Calculations on a surface O atom (bonded to H and 3 Hf; donating an H bond to O; 1.5 Å below the adsorbate-free surface's top heavy atom) beside reacted acetylacetone (enol) (split into C5H7O2 (on Hf) and H (on O)) on hydroxylated m-HfO2(-111) surface with terminal OH, bridging OH and H2O coverages of 2.3, 2.3 and 2.3 nm⁻² (adsorption density 0.76 nm⁻²) with r2SCAN ΔSCF on r2SCAN+rVV10 geometries (remark: its lab check passed, but had no case like this; other products may be lower) yield an O 1s core-level binding energy (CLBE, from the surface's pre-adsorption vacuum level, aligned to one measured peak) of 536.37 eV, an O 1s relative binding energy (substrate line set to zero) of 1.63 eV, an initial-state contribution to the substrate-referenced oxygen 1s binding-energy shift of 0.89 eV and a core-hole screening contribution to the O 1s BE shift relative to the substrate signal of 0.74 eV.
Calculations on an ordered monolayer of the thiol C12H10S (R-SH → RS* + ½ H2, R = biphenyl-4-yl) on bare (0001)-oriented cobalt surface (molecular coverage 3.17 nm⁻², 1 per periodic cell) with r2SCAN+rVV10 on rev-vdW-DF2 geometries (remark: not checked against measurements; uncertain by about 0.2 μB) yield a spin moment of the ferromagnetic slab after coating minus that before of 0.2 μB per molecule.